{"formula": "HfTi2Au6", "sg": "C2/m", "xc": "r²SCAN", "ħω_p [eV]": 2.08, "rms band velocity at the Fermi level [×10⁵ m/s]": 2.14, "ρλ [×10⁻¹⁶ Ω m²]": 26.7, "plasma frequency along the direction where it is lowest [eV]": 1.93, "max. plasma freq. [eV]": 2.19, "best-axis ρλ [×10⁻¹⁶ Ω m²]": 25.0}
{"formula": "copper manganese iodide (CuMnI₄)", "sg": "I4̄", "xc": "r2SCAN+U+rVV10", "Fermi-level density of states g(E_F) in the presence of SOC [per eV per atom]": 0.66}
{"formula": "scandium niobium silicide (Sc₂NbSi₂)", "sg": "P4/mbm", "xc": "r²SCAN", "logarithmic volume derivative of the magnetic moment": 2.69, "incompressibility K [GPa]": 113}
{"formula": "PbGaBrCl₄", "sg": "C2/m", "xc": "r2SCAN+rVV10 shifted to the HSE06 gap", "long-wavelength refractive index": 1.83, "ion-clamped dielectric constant": 3.33, "real refractive index (589 nm)": 1.88, "long-wavelength Δn": 0.082, "589 nm birefringence": 0.091, "constringence": 23}
{"formula": "CaPtAl₆ intermetallic", "sg": "P4/mmm", "xc": "r²SCAN", "wavelength of the reflectance dip [nm]": 660, "dip reflectance [%]": 47}
{"formula": "potassium beryllium scandium sulfide (KBeScS₃)", "sg": "Cmcm", "xc": "r²SCAN", "CBM effective mass [mₑ]": 0.85}
{"formula": "YScNiPt intermetallic", "sg": "F4̄3m", "xc": "r²SCAN", "small-sphere absorption in water over the 400–700 nm range [μm²/μm³]": 26, "small-sphere absorption in water over the 700–1350 nm range [μm²/μm³]": 7.8}
{"formula": "Ca₂PdAg intermetallic", "sg": "P2₁/m", "xc": "r²SCAN", "remark": "metallic, and in good metals electrons carry most of the heat", "bulk/shear modulus ratio": 2.31, "P-wave velocity V_P [km s⁻¹]": 3.84, "transverse elastic wave velocity v_t [km s⁻¹]": 2.01, "average sound velocity [km s⁻¹]": 2.25, "Debye temperature θ_D [K]": 229, "κ_min [W m-1 K-1]": 0.51}
{"formula": "KLa2PtO5", "sg": "P4/mbm", "xc": "r²SCAN", "m_e* in the ab plane [mₑ]": 10, "effective mass of electrons along the crystallographic c axis [mₑ]": 6.4}
{"formula": "calcium silver nickel fluoride (CaAgNiF₆)", "sg": "C2/c", "xc": "r2SCAN+U shifted to the HSE06 gap", "long-wavelength refractive index": 1.77, "ion-clamped dielectric constant": 3.13, "real refractive index (589 nm)": 2.22, "long-wavelength Δn": 0.152, "589 nm birefringence": 0.124, "photon energy hν at the 1 per micron onset of direct absorption [eV]": 1.99}
{"formula": "francium zinc fluoride (Fr₂ZnF₅)", "sg": "P4/mmm", "xc": "r²SCAN", "minimum Zn–F interatomic distance [Å]": 1.88, "minimum Fr–F interatomic distance [Å]": 3.17}
{"formula": "C₁₀H₁₃ClN₄O₃", "sg": "P1̄", "xc": "r2SCAN+rVV10", "energy separation between the two highest valence bands [eV]": 0.01}